First-principles data

* three-coordinate Ge site (all three neighbors Si) close to the interface in SiO$_{2}$-covered unstrained Si$_{0.75}$Ge$_{0.25}$(001), 0.5 Å into the Si0.75Ge0.25 from interface 2, total charge +1, reaction: Ge-H + H on an anion → bare Ge + H2: HISS (remark: one path at one site in one model; may include a change elsewhere in the stack; the same calculation in HSE06 missed its lab check) E$_{IS}$ relative to isolated DB⁰ + H$_{2}$(g) + h⁺ at the Si$_{0.75}$Ge$_{0.25}$ VBM -0.28 eV, E(TS) − E(neutral DB) − E(H$_{2}$, gas) − E(hole at Si$_{0.75}$Ge$_{0.25}$ VBM) 0.48 eV, final-state energy E$_{FS}$ measured from the separated neutral dangling bond, gas-phase H$_{2}$ and hole at the top of the Si$_{0.75}$Ge$_{0.25}$ valence band 0.12 eV